DFT results

bare Mo(110), surface Mo atom (bonded to H and 10 Mo, and to 2 B of the adsorbate; level with the adsorbate-free surface's top heavy atom) beside reacted B2H6 (split into B2H5 (on Mo) and H (on Mo)), coverage 0.89 per nm²; r2SCAN+rVV10 (remark: other products may be lower); bond length Mo-H: 2.03 Å; shortest bond length Mo-Mo: 2.66 Å; longest bond length Mo-Mo: 3.15 Å; shortest bond length Mo-B (to the adsorbate): 2.29 Å; longest bond length Mo-B (to the adsorbate): 2.34 Å